Calculated properties

According to MACE-MPA-0 (machine-learned potential), ScZrTi2P2 (I4mm) has an elastic tensor component C44 of 82.13 GPa, a VRH Poisson's ratio of 0.263, a vL (polycrystal) of 7.086 km s⁻¹, an aggregate shear-wave velocity VS of 4.018 km s⁻¹ and an elastic Debye temperature θD of 522.7 K.
At the HSE06 level, a (110)-oriented surface of MgBeSe2 (I-42d) (10.0 Å slab) shows a theoretical bandgap of 3.77 eV.